Simulation summary

Q: What does r²SCAN give for O at an interstitial site (O_i) in Zr4HfC5 (No. 139)?
A: The O-induced change in net cell magnetic moment (one atom added) is 0.00 μ_B.

Task: estimate the r²SCAN result for O at an interstitial site (O_i) in Hf5ScN4 (No. 12).
Answer: O-induced change in net cell magnetic moment (one atom added) 0.00 μ_B

Task: estimate the r²SCAN result for interstitial O in Ti3AlC4 (Pm-3m).
Answer: O-induced change in net cell magnetic moment (one atom added) 0.00 μ_B

Task: estimate the r²SCAN result for O at an interstitial site (O_i) in HfAs2 (No. 62).
Answer: O-induced change in net cell magnetic moment (one atom added) 0.00 μ_B

Task: estimate the r²SCAN result for O at an interstitial site (O_i) in Ta2HfN (No. 129).
Answer: O-induced change in net cell magnetic moment (one atom added) 0.00 μ_B

Q: What does r²SCAN give for interstitial O in Hf2TiC3 (P-3m1)?
A: The O-induced change in net cell magnetic moment (one atom added) is 0.00 μ_B.